DFT results

Compound & System & Method & Remark & Result \\
\hline
bare r-SnO$_2$(110) (rutile phase) & C atom (in C5H7O2; bonded to 3 H and C; one of 2 alike) of reacted acetylacetone (enol) (split into C5H7O2 (on Sn) and H (on O)), coverage 0.78 per nm² & r²SCAN on r²SCAN+rVV10 geometries & other products may be lower & Bader atomic charge q(C) in the electronic ground state 0.02 e; Bader charge of C with the core hole (hole charge included) -1.13 e; adsorbate Bader electron gain in the core-hole state (overstates charge transfer) 0.14 \\
bare AlN(10-10) & C atom (in C4H10Al; bonded to 3 H and C; C-C 1.54 Å) of reacted AlEt3 (split into C4H10Al (on Al and N) and C2H5 (on Al)), coverage 1.08 per nm² & r²SCAN on r²SCAN+rVV10 geometries & other products may be lower & Bader atomic charge q(C) in the electronic ground state 0.00 e; Bader charge of C with the core hole (hole charge included) -1.13 e; adsorbate Bader electron gain in the core-hole state (overstates charge transfer) 0.15 \\
hydroxyl-covered (0001) face of alpha-Al$_2$O$_3$ bearing 15.3 bridged OH groups per square nanometre & C atom (in a molecule with no bond to the surface; bonded to 2 O and C) of intact adsorbed tBuCOOH, coverage 0.73 per nm² & r²SCAN on r²SCAN+rVV10 geometries & - & Bader atomic charge q(C) in the electronic ground state 1.61 e \\
fluorinated ($\bar{1}$11) surface of monoclinic HfO$_2$ with 18.3 F atoms per nm² & C atom (bonded to 3 H and N; one of 6 alike) of intact adsorbed SiH(NMe2)3, coverage 0.76 per nm² & r²SCAN on r²SCAN+rVV10 geometries & the surface is metastable, as it has a lower form; a bond of the surface opens & Bader atomic charge q(C) in the electronic ground state 0.26 e; Bader charge of C with the core hole (hole charge included) -0.81 e; adsorbate Bader electron gain in the core-hole state (overstates charge transfer) 0.08; initial-state C 1s CLS range over like atoms (max − min) 0.71 eV \\
bare NiSi(010), in the setting Pnma, whose b is the shortest axis & C atom (bonded to 3 H and C; one of 3 alike) of intact adsorbed tBuOH, coverage 0.89 per nm² & r²SCAN on r²SCAN+rVV10 geometries & the thin slab distorts; the surface is metastable, as it has a lower form; the hole is probably overscreened in this small cell & Bader charge of C with the core hole (hole charge included) -1.12 e; adsorbate Bader electron gain in the core-hole state (overstates charge transfer) 0.33 \\
hydroxylated hexagonal (wurtzite) ZnO(10$\bar{1}$0) with terminal OH at 3.0, bridging OH at 3.0 and H$_2$O at 3.0 per nm² & C atom (in C9H24HfN3; bonded to 3 H and N; 2.5 Å above the adsorbate-free surface's top heavy atom) of the adsorbed product of the step O-H* + Hf(NEtMe)4 → O-Hf(NEtMe)3* + HNEtMe, coverage 0.75 per nm² & r²SCAN on r²SCAN+rVV10 geometries & the product may have lower forms & Bader atomic charge q(C) in the electronic ground state 0.30 e; Bader charge of C with the core hole (hole charge included) -0.74 e; adsorbate Bader electron gain in the core-hole state (overstates charge transfer) 0.09 \\
h-boron nitride & $\mathrm{B_{N}}$-$\mathrm{C_{N}}$ complex, at the measured lattice, charge +3, atom: C with 4 B at 1.54 to 1.59 Å, part of the defect & DFT (r2SCAN) & - & ground-state q$_{Bader}$(C) -2.58 e \\
α-cristobalite SiO$_2$(101) slab terminated by 2.4 Me3SiO and 2.4 OH groups per nm² of surface & C atom (in a molecule with no bond to the surface; bonded to 2 H, N and C; one of 4 alike) of intact adsorbed Hf(NEtMe)4, coverage 0.61 per nm² & r²SCAN on r²SCAN+rVV10 geometries & one of several forms of this termination & Bader atomic charge q(C) in the electronic ground state 0.41 e; Bader charge of C with the core hole (hole charge included) -0.71 e; adsorbate Bader electron gain in the core-hole state (overstates charge transfer) 0.04; initial-state C 1s CLS range over like atoms (max − min) 0.23 eV \\